Simulation summary

| Crystal | System | Method | Remark | Outward E_kin of SiO(CH3) after escape (estimate for 31.68 eV recoil) [eV] | Outward E_kin of SiO(CH3) after escape (estimate for 35.42 eV recoil) [eV] |
|---|---|---|---|---|---|
| cristobalite (α) SiO2(101) holding 4.9 OCH3 per nm² | recoil ejection of SiO(CH3) from the surface, outward momentum normal to the surface imparted to the entire SiO(CH3) moiety, attached via 3 Si–O bonds with its Si lying 3.33 Å beneath the topmost atom, 1.63 nm² simulation cell, 0 K | r²SCAN molecular dynamics | not checked against measurements | 6.16 | 12.35 |